We ran r²SCAN+rVV10 on Sr2Pb4O4BrCl3 (P1) (-2% biaxial strain in the (001) plane) and found that its theoretical bandgap is 2.58 eV.
We ran r²SCAN+D3(BJ) on As2Sb2Se3Te3 (P2/m, no. 10) and found that its density ρ is 5.940 g cm⁻³, its mean NN distance is 2.728 Å, its a-axis lattice constant is 6.980 Å, its b is 4.040 Å, its unit-cell parameter c is 10.19 Å and its β (conventional cell) is 99.80 deg.
When YPd2Al (P63/mmc) (-1% biaxial strain in the (0001) plane) is calculated with BLYP, the DOS within ~0.2 eV of EF is 0.570 states/eV per atom, the strain-induced change in total energy is 1.910 meV per atom and the mean in-plane normal stress in the tension-positive convention is -1.484 GPa.
We ran DD-r²SCANH on HgCN2 (P2_1/c, no. 14) (under biaxial strain of -1.5% in the (001) plane, other dimensions fixed) and found that its photon energy at which the absorption coefficient reaches 10 μm⁻¹ is 4.451 eV, its reflectance (589 nm) is 13.32 %, its refractive index at 589 nm is 2.150, its extinction coefficient κ (λ = 589 nm) is 0.000, its refractive index at 193 nm is 2.003 and its extinction coefficient κ (λ = 193 nm) is 1.108.
When GaNb8 (I4/mmm, no. 139) is calculated with PET-OMAD-S (machine-learned potential), the compression modulus is 149 GPa.
When C9H7As3 (P-1, no. 2) is calculated with rVV10, the hole effective mass mh* harmonically averaged over directions is 1.492 m₀.
We ran TPSSh on ZnMgHg2Se4 (Ama2, no. 40) (remark: doubtful: it includes the strain energy of another functional's geometry) and found that its energy per atom referenced to the I-4 atomic arrangement is 1.820 meV per atom.
When H2Mn2O3 (P-3m1) is calculated with sX-LDA (remark: not the ground state), the volume is 9.3 Å3/atom.
We ran PET-OMat-S (machine-learned potential) on Nb3Co3Cu4 (P3m1) and found that its volume is 13.9 Å3/atom.
We ran BEEF-vdW on Ga2P2SnO8 (P-3, no. 147) and found that its volume is 15.7 Å3/atom.
When Pt3HgMgSi (R3m, no. 160) (at the lattice parameters of MgZnPt3Si) is calculated with DFT-HSE06, the theoretical bandgap is 0.00 eV.
When Sr2MgH6 (P-3m1) is calculated with DFT (LDA) (remark: doubtful: it includes the strain energy of another functional's geometry), the formation energy is -0.60 eV per atom.